Simulation summary

## AlMoSiO5 [Pmc21], (010) surface
DFT (r2SCAN) results
remark: perhaps lowered by a distortion
surface energy: 1.59 J/m2